Computed values

## trigonal In<sub>2</sub>AlN<sub>2</sub>As (#156)
HISS results
volume: 17 Å³/atom

## LiScPtSn (F-43m)
MS2 results
volume: 17 Å³/atom